First-principles data

| compound | space group | system | method | remark | energy of substitution [eV] |
|---|---|---|---|---|---|
| CuCd2GaS4 | Cm, #8 | point defect Sn_Ga, site fraction 1/4 | r²SCAN+rVV10 | doubtful: it includes the strain energy of another functional's geometry | 1.39 |
| Rb2Pt3Se4 | Fmmm, #69 | point defect Ba_Rb, site fraction 1/8 | hybrid DFT (HSE06) | - | 0.02 |
| In3GaAsSb3 | R3m, #160 | point defect Si_In (next to 3 As and 1 Sb), site fraction 1/12 | DFT (PBEsol) | - | 1.18 |
| Cs2CaCl2I2 | I4/mmm, #139 | point defect Se_I, site fraction 1/10 | DFT (PBEsol) | - | 2.62 |